compound & symmetry & case & method & remark & result \\
\hline
amorphous In-Ga-Zn-O (In:Ga:Zn = 1:1:4) & - & Zn atom (neighbours O at 1.88, 2.01 and 2.02 Å; H at 1.63 Å; nearest metal Zn at 2.72 Å; 1.63 Å from the defect) at an O vacancy with one H 3.4 Å away (charge -1; as H on metal; the missing O was bonded to 1 Ga and 2 Zn; the metals nearest to the vacant site are Zn at 1.6 Å, Zn at 1.7 Å, Zn at 2.1 Å, Zn at 2.2 Å and Zn at 3.3 Å) & r²SCAN & not checked against measurements; a learned potential made the glass; it may ionize in a larger cell; metals trap two of the electrons, and in HSE06 such forms are almost never as stable as charge +1; includes a lasting rearrangement of the glass; without the cell's charged background, about 0.2 eV higher per unit of positive charge; with the core hole its sign may differ & initial-state Zn 1s core-level shift (CLS) from the mean Zn binding energy in the defect-free film 0.49 eV; defect-induced initial-state shift in the Zn 1s binding energy of the same atom 0.58 eV \\
amorphous In-Ga-Zn-O (In:Ga:Zn = 2:1:2) & - & O atom (bonded to 2 In and 1 Ga; 3.22 Å from the defect) at an O vacancy holding two H (charge 0; as two H on metals; the missing O was bonded to 2 In and 1 Zn; nearest metals Zn at 2.0 Å, In at 2.1 Å, Zn at 2.9 Å, In at 3.1 Å and Zn at 3.4 Å) & r²SCAN & such values missed their lab check; a learned potential made the glass; includes a lasting rearrangement of the glass & NQCC C_Q for ¹⁷O 5.96 MHz; asymmetry η$_{Q}$ of the quadrupole coupling tensor 0.49 \\
(Be, Hf)-codoped w-AlN with Be on 25% and Hf on 25% of cation sites & - & stress-free, one quasi-random Al24Be12Hf12N48 cell, uniform polarization reversal through the layered hexagonal structure & r²SCAN & not checked against measurements & ferroelectric switching barrier 148.9 meV per formula unit; energy of the switched state referenced to the as-built state, dopants staying on the same sites 10.9 meV per formula unit; half of the polarisation reversal 2P_s along the c-axis 106.0 μC cm⁻² \\
amorphous phase of Ga$_{2}$O$_{3}$ & - & reaction Ga-O + H2S → Ga-SH + H-O of one molecule with one Ga-O bond, at one 1.79 Å bond picked for a low transition state and for a low product, with the attacked Ga bonded to 4 O, and the leaving O to 2 Ga at an angle of 103° to the bond & r2SCAN on r2SCAN+rVV10 geometries & the same calculation in r2SCAN+rVV10 missed its lab check on reaction energies; a learned potential made the glass; other bonds change too; the search is unsure in glasses with a metal; the molecule falls apart with next to no barrier; the attacked bond doesn't fully break & product-state energy with the free molecule plus empty glass as the zero of energy (negative = more stable) -0.64 eV \\
amorphous InGaZnO$_{4}$ with 6.9 × 10¹⁴ OH groups/cm² & - & reaction O-ZnCl* + H2O → O-Zn(OH)* + HCl (co-reactant's ligand exchange; following O-H* + ZnCl2 → O-ZnCl* + HCl; the grafted Zn is bonded to one O and one OH of the surface), 1.16 nm² cell & HSE06-D3(BJ)//r2SCAN+rVV10 & not checked against measurements; one patch of a glass that a learned potential made & E(pre-reaction complex) − E(surface) − E(gas-phase reactant) -1.03 eV; final-state energy with the by-product desorbed, referenced to the isolated reactants 1.54 eV; ΔE$_{rxn}$ (separated reactants → separated products, best site found) 0.93 eV \\
Hf–N bond-breaking step in wet etching of surface-oxidized hafnium nitride by aqueous H$_{2}$O$_{2}$ (HfF$_{3}$-NH$_{2}$ cluster, no O–O scission) & - & 3 further explicit waters, etchant at 1 mol/L, a path on which the metal first binds the new group & r2SCAN-D4/SMD//B3LYP-D4 & this method missed its lab check; the metal has fewer neighbors than in many solids, so may react far more easily than its film; the metal may hold too few waters; ωB97M-V's barriers on metals are below measured ones & effective activation Gibbs energy at 25 °C (maximum rise above the lowest preceding minimum, reactants included) 44.9 kJ/mol; log₁₀(k$_{TST}$/s⁻¹) per bond (25 °C, [etchant] = 1 M) 4.9 \\
entrance-channel complex of the gas-phase ScBr$_{3}$ + SiHCl$_{3}$ → Sc(SiCl$_{3}$)Br$_{2}$ + HBr silylation & - & singlet & PW6B95-D3(BJ)//ωB97X-D3(BJ) & not checked against measurements & relative enthalpy ΔH at 298 K (isolated reactants taken as zero) -62.0 kJ/mol \\
TiI4 + CH3C(O)OH → Ti(CH3C(O)O)I3 + HI (protonolysis, gas phase) & - & - & r2SCAN-D4//ωB97X-D3(BJ) & the same calculation in ωB97M-V missed its lab check on activation energies & 298 K activation enthalpy for the singlet channel measured from the separated-reactant asymptote 14.2 kJ/mol \\
gaseous GaH2(OMe) & - & name: dihydrido(methoxo)gallium & binary-encounter-Bethe (BEB) theory on Hartree-Fock orbitals with an ωB97M-V threshold & not checked against measurements & total electron ionization cross section at 12 eV 0.193 Å²; total electron ionization cross section at 15 eV 0.955 Å²; total electron ionization cross section at 20 eV 2.61 Å² \\
AlH$_{3}$* → AlH$_{2}$* + H* on Al/Ru-terminated RuAl(110) & - & - & harmonic transition-state theory on optB88-vdW//rev-vdW-DF2 & the same calculation in rev-vdW-DF2 missed its lab check on barriers & log10 of the rate constant of the forward reaction in s⁻¹ at 200 °C 12.2; log10 of the rate constant of the forward reaction in s⁻¹ at 300 °C 12.4; log10 of the rate constant of the forward reaction in s⁻¹ at 400 °C 12.5; log10 of the reactive uptake coefficient per gas-surface collision at T = 300 °C 0.0 \\
InP & - & phosphorus self-interstitial, charge -1, C2 symmetry & PBEsol at r2SCAN's lattice & may depend on the cell's size and k-points & length of the defect's P-P bond 2.202 Å \\
the gas-phase ligand exchange NiCl2 + SiH2Cl2 → NiHCl + SiHCl3 & - & - & ωB97X-D3(BJ) & - & ΔS$_{r}$(T = 298 K, P = 1 bar) 11.1 J/(mol K); change in zero-point energy on reaction -6.9 kJ/mol \\
Br$_{2}$ + Zn(OH)(SH)(H$_{2}$O)$_{2}$ → SHBr + ZnBr(OH)(H$_{2}$O)$_{2}$ (in water) & - & undissociated molecules at 1 mol/L in pure water, no explicit solvent & PBE0-D3(BJ)/SMD//B3LYP-D4 & checked against only a few measurements & Gibbs free energy change for the reaction at 25 °C -97.5 kJ/mol \\
atomically adsorbed carbon on the silicon-terminated (210) face of HfSi (indexed with b < c < a) & - & - & optB88-vdW//rev-vdW-DF2 & the same calculation in rev-vdW-DF2 missed its lab check; the surface itself rearranges & formation energy relative to CH$_{4}$(g) and H$_{2}$(g) 2.00 eV \\
near-interface Ga dangling bond (3 × N back bonds) with SH added, SiO$_{2}$ on polar GaN faces & - & 0.6 Å into the GaN from interface 1, the Ga face, (0001), of GaN against SiO2 & r²SCAN & one site in one model; the site was built around H, so may be tight; a lower structure may be missing; the passivant also bonds to other atoms; a nearby site is lower; a lower state of another sort isn't counted; its depth differs with its charge; not checked against measurements & passivation reaction energy (negative if exothermic) exchanging atoms with orthorhombic S8 and H2 molecules (Fermi level at mid-gap of GaN) -0.41 eV; defect passivation reaction energy from H$_{2}$S evolving 1/2 H$_{2}$, exothermic negative, E$_{F}$ at midgap of GaN -0.13 eV \\
W on Se's site in free-standing monolayer 2H-MoSe2 & - & - & dielectric-dependent range-separated hybrid r2SCAN & such values missed their lab check & acceptor ionization energy (0/-) 1.63 eV; trap depth E$_{c}$ − E$_{t}$ (0/-) 0.80 eV; ε(0/-1) − E$_{vac}$ -4.35 eV \\
product complex of the gas-phase protolysis Ta((CH3)3CN)(N(CH3)2)3 + (CH3)2NNH2 → Ta(CH3N(CH3)NH)((CH3)3CN)(N(CH3)2)2 + HN(CH3)2 & - & singlet & ωB97X-D3(BJ) & - & H–N distance (bond formed in the reaction) 1.03 Å; MBO of the H–N bond that forms in the reaction 0.91 \\
reaction SiH3N(CH3)2* → N(CH3)2* + SiH3* on Si-terminated CoSi2(111) precovered with 2.7 Me-amd per nm² & - & 1.49 nm² cell, Me-amd: N,N'-dimethylacetamidinate & harmonic transition-state theory on r2SCAN+rVV10//rev-vdW-DF2 & the same calculation in rev-vdW-DF2 missed its lab check on clean surfaces' barriers; the layer has a lower arrangement that the search missed; the layer rearranges into a higher form than its reference, and a lower one may exist; only an estimate, as no saddle converged; may be too fast, as any rise to the separated fragments isn't counted & decadic logarithm of the reactive sticking coefficient at 300 °C in the absence of blocking by the layer -12.1 \\
adsorbate-free Si(001)-(2x1) & - & band of the antisymmetric Si-C stretch of C bonded to four Si (mixed with the rock of SiH3 bonded to Si; rock of SiH2 bonded to C and Si; the lower in wavenumber of 2 such; one mode per cell) at the reacting site after the step Si2H6(g) → Si2H5* + H* (at the two atoms of one dimer (bare Si and bare C)), 2.4 nm² cell & GGA-PBEsol & the product may have lower forms; less sure, as it couples to atoms that were held & harmonic vibrational wavenumber ν̃ 508 cm-1 \\
amorphous gallium zinc oxide with an atomic Ga:Zn ratio of 5:1 & - & Zn atom (bonded to 4 O; 2.65 Å from the defect) at an O vacancy holding one H (charge -1; as H on metal; the missing O was bonded to 3 Ga; nearest metals Ga at 1.9 Å, Ga at 2.0 Å, Ga at 2.5 Å, Ga at 2.9 Å and Zn at 3.0 Å) & HSE06 on r2SCAN geometries & such values missed their lab check; a learned potential made the glass; metals trap two of the electrons; includes a lasting rearrangement of the glass & C_Q (e²qQ/h) of ⁶⁷Zn -19.8 MHz \\
AlF-covered Ir(100) & - & 1.19 nm² cell & RPBE//rev-vdW-DF2 & not checked against measurements; lies above a mixture of thinner and denser layers in rev-vdW-DF2 & integral adsorption energy per adsorbate at 5.0 nm⁻² (negative if bound) -3.72 eV \\
NiF$_{2}$ (110) surface & - & reaction Ni* + 2 F* + 2 SiH4(g) → Ni vacancy + NiH2(g) + 2 SiH3F(g) at a top Ni atom (originally bonded to 5 F), 1.20 nm² cell & HSE06-D3(BJ)//r2SCAN+rVV10 & r2SCAN+rVV10 missed its lab check on which materials etch; another spin state is close in energy & ΔE$_{overall}$ per atom removed 4.82 eV \\
dissociative electron ionisation of an isolated NbCl$_{5}$(C$_{2}$H$_{4}$) molecule into NbCl$_{5}$⁺, neutral C$_{2}$H$_{4}$ and 2 outgoing electrons & - & - & PBE0-D3(BJ)//ωB97X-D3(BJ) & not checked against measurements & 0 K thermochemical limit for the reaction 10.30 eV \\
gaseous Si(NMe2)3(OiPr) & - & name: tris(dimethylamino)(isopropoxy)silane & G0W0@ωB97X-D3(BJ)//ωB97X-D3(BJ) & not checked against measurements & electron binding energy of occupied level 18, numbered downward from the highest with degenerate levels taken together 20.1 eV; electron binding energy of occupied level 19, numbered downward from the highest with degenerate levels taken together 21.0 eV; electron binding energy of occupied level 20, numbered downward from the highest with degenerate levels taken together 22.6 eV; electron binding energy of occupied level 21, numbered downward from the highest with degenerate levels taken together 22.8 eV; electron binding energy of occupied level 22, numbered downward from the highest with degenerate levels taken together 24.5 eV; electron binding energy of occupied level 23, numbered downward from the highest with degenerate levels taken together 27.4 eV \\
Mo$_{5}$Si$_{3}$ & I4/mcm & W5Si3-type structure, in shear on (110) along [1-11], other stresses relaxed & r²SCAN & - & lowest Christoffel eigenvalue ρv² over all propagation directions at 21% shear strain 30.7 GPa \\
amorphous Si2N2O with 1.7 NH2, 3.4 OH and 3.4 NH per nm², after adsorbing 0.8 HF per nm² & - & 1.18 nm² cell & r2SCAN+rVV10 & a rebuilt layer, which a real surface needn't reach; from a provisional projection; one patch of a glass that a learned potential made; the starting surface has a lower form & mean ICOHP of the intact back bonds to N, O before the modification (surface Si bonded to 1 F of the added atoms) -8.08 eV; mean ICOHP of the intact back bonds to N, O after the modification (surface Si bonded to 1 F of the added atoms) -8.43 eV \\
(101) surface of α-cristobalite SiO$_{2}$ with 4.9 Q³ silanols/nm² & - & band of the Si-O stretch of OH bonded to Si (mixed with the bend of OH bonded to Si; motion of the slab's own bonds; the higher in wavenumber of 2 such; one mode per cell) at the reacting site before the step O-H* + Ir(MeCp)(chd) → O-Ir(chd)* + MeCpH (chd = 1,3-cyclohexadiene), 1.6 nm² cell & r2SCAN+rVV10 & - & mean bond length ⟨r⟩ of the stretching bonds 1.629 Å; bond-projected interatomic force constant in Cartesian coordinates 26.5 eV/Å²; relative weight of the specified vibration in the band 45 % \\
gaseous BF3(py) & - & name: trifluoro(pyridine)boron & G0W0@ωB97X-D3(BJ)//ωB97X-D3(BJ) & - & electron binding energy of occupied level 13, numbered downward from the highest with degenerate levels taken together 17.4 eV; electron binding energy of occupied level 14, numbered downward from the highest with degenerate levels taken together 17.7 eV; electron binding energy of occupied level 15, numbered downward from the highest with degenerate levels taken together 18.6 eV; electron binding energy of occupied level 16, numbered downward from the highest with degenerate levels taken together 19.7 eV \\
monoclinic HfO$_{2}$($\bar{1}$11) after fluorination to a coverage of 18.3 F/nm² & - & one impact of a neutral 25 eV Br atom, incident along the normal, on a line that passes 1.14 Å from F 1.0 Å above the top and 1.30 Å from Hf 0.5 Å below the top, slab at 0 K, at the moment of the greatest force on the projectile & r2SCAN molecular dynamics & one trajectory, not a mean & force experienced by the projectile 24.2 eV/Å; distance from the impinging particle to its closest hafnium neighbor 1.96 Å; signed depth of the projectile from the uppermost host atom (positive downward) -0.75 Å; kinetic energy (KE) of the impinging particle 6.51 eV \\
amorphous In-Ga-Zn-O (In:Ga:Zn = 5:1:6) & - & O atom (neighbours Zn at 2.02 Å (which has 4 O), Ga at 2.07 Å (5 O), Zn at 2.10 Å (4 O), In at 2.21 Å (5 O); 3.83 Å from the defect) at an O vacancy (charge +2; the missing O was bonded to 4 Zn; nearest metals Zn at 2.0 Å, Zn at 2.1 Å, Zn at 2.1 Å, Zn at 2.3 Å and Ga at 3.3 Å), 1 eV broadening, energy scale calibrated to ZnO's measured peak & LAK with a full core hole on r2SCAN geometries & not checked against measurements; a learned potential made the glass & peak absorption cross section at the oxygen K edge (1st peak out of 6) 0.64 Mb; absolute height of the 2nd of 6 peaks in the oxygen K-edge absorption spectrum 0.79 Mb; O K-edge XAS peak height (absolute cross section, 3rd of 6 peaks) 0.71 Mb; O K-edge absorption cross section at the 4th of 6 peaks 0.67 Mb; O K-edge absorption cross section at the 5th of 6 peaks 0.71 Mb; O K-edge absorption cross section at the 6th of 6 peaks 0.36 Mb \\
lone Nb atom on a substrate-free pristine 1T-PtS$_{2}$ single layer & - & at the transition state for passing through & r2SCAN+rVV10 & - & out-of-plane distance from the centre plane of the sheet 0.43 Å; Bader effective charge of Nb, positive for electron loss 1.87 e; Hirshfeld atomic spin moment, Nb 0.02 μ_B; total spin moment of the cell 1 μ_B; nearest-neighbor Nb–S distance 2.27 Å; nearest-neighbor Nb–Pt distance 2.55 Å \\
pristine NiSi(010) in the Pnma setting with b as the smallest lattice parameter & - & N atom (in C8H24N4Ta; bonded to 2 C and Ta, and to Ni of the surface) of reacted Ta(NMe2)5 (split into C8H24N4Ta (on Ni and Si) and C2H6N (on Ni and Si)), coverage 0.44 per nm² & PBEsol ΔSCF on r2SCAN+rVV10 geometries & its lab check passed, but had no case like this; the thin slab distorts; the surface is metastable, as it has a lower form; other products may be lower & BE(N 1s) relative to the Fermi edge with single-line experimental calibration 399.40 eV \\